Computed values

formula  case  theory  remark  Si 2p core-level energy below the In$_{0.5}$Ga$_{0.5}$As valence band maximum, with one-point calibration to experiment [eV]
Al$_{2}$O$_{3}$ on the cation-terminated In$_{0.5}$Ga$_{0.5}$As(001) surface  added Si atom (bonded to 1 O at 1.70 Å and 1 As at 2.50 Å with an angle of 103°; 0.2 Å into the In0.5Ga0.5As from the interface) at a Ga dangling bond (backed by two As and one O) with Si in place of the Ga (charge 0; 0.2 Å into the In0.5Ga0.5As from the interface) in a stack  PBEsol ΔSCF on HSE06 geometries  atoms' shifts narrowly missed their lab check; one small model of the interface; the alloy is an ordered stand-in  100.53